Simulation summary

compound & system & functional & remark & C 1s XPS binding energy referred to the vacuum level of the surface before adsorption and calibrated to a single measured peak [eV] \\
\hline
α-cristobalite SiO2(101) with 4.9 single silanols per nm² & C atom (in a molecule with no bond to the surface; bonded to 3 H and Si; one of 2 alike) of intact adsorbed SiMe2(NMe2)2, coverage 0.61 per nm² & HSE06 ΔSCF on r2SCAN+rVV10 geometries & its lab check passed, but had no case like this & 290.06 \\